Task: estimate the PBEsol on rescaled r²SCAN geometries result for one B atom captured by the Ni monovacancy in Ni3Si (Pm-3m, cubic) (B next to 8 Ni and 4 Si, including the vacancy's formation, B taken from B2H6 with release of H2, removed Ni referred to the pure element) (remark: not checked against measurements).
Answer: solution energy E_sol excluding zero-point energy 1.03 eV and heat of solution with the ZPE correction calculated in r2SCAN 0.64 eV

Q: What does r²SCAN give for an extra Ge atom in organosilicate glass (SiCOH) with two methyl groups to three Si (charge +2, Fermi level at mid-gap, mean over cells' lowest sites) (remark: not checked against measurements; the glass is a bond-switching model)?
A: The formation energy in the Ge-rich limit (bulk Ge reference) is 4.80 eV and the formation energy with μ_Ge set to the energy of an isolated Ge atom is 0.92 eV.

Q: What does r²SCAN give for interstitial C in RhAl (Pm-3m) (most stable site, C next to 2 Al and 4 Rh, C taken from CH4 with release of H2) (remark: not checked against measurements)?
A: The solution energy E_sol excluding zero-point energy is 5.84 eV and the zero-point-corrected energy of solution ΔE_sol is 5.29 eV.

Task: estimate the DD-PBE0 on r²SCAN geometries result for a single Sn atom inserted into an amorphous SiCN:H network with 39 at.% H (charge 0, mean over cells' lowest sites) (remark: not checked against measurements; the glass is a bond-switching model).
Answer: formation energy with μ_Sn set to the energy of an isolated Sn atom -1.64 eV

Q: What does optB86b-vdW on r²SCAN geometries give for a Mn_W center in WN (Pm-3m, cubic) (rich limits set by the pure elements or spontaneous vacancies, ignoring other compounds) (remark: not checked against measurements)?
A: The Mn impurity formation energy in the W-rich limit, referenced to bulk Mn is 0.88 eV and the Mn impurity formation energy in the N-rich limit, referenced to bulk Mn is -0.21 eV.

Q: What does r²SCAN on r²SCAN+rVV10 geometries give for one triplet O2 molecule in glassy HfSiO4 (at one cell's lowest site, centred 3.1 Å from the nearest atom of the undisturbed glass, closest contact O to Hf 2.78 Å) (remark: not checked against measurements; a learned potential made the glass; bonds of the glass change; the search can miss sites where the gas takes an electron or reacts)?
A: The gas insertion energy E_ins (w.r.t. the free gas, negative for binding) is -0.14 eV.

Task: estimate the RPBE on rescaled r²SCAN geometries result for one C atom captured by the Ir monovacancy in IrSi (Pnma, orthorhombic) (C next to 3 Si and 1 Ir, including the vacancy's formation, C taken from CH4 with release of H2, removed Ir referred to the pure element) (remark: not checked against measurements).
Answer: solution energy E_sol excluding zero-point energy 5.03 eV and heat of solution with the ZPE correction calculated in r2SCAN 4.50 eV

Task: estimate the optB86b-vdW on r²SCAN geometries result for a Si_Ta center in TaC (Fm-3m, cubic) (remark: not checked against measurements).
Answer: dissolution energy of Si with elemental bulk Si and Ta as reference states 3.38 eV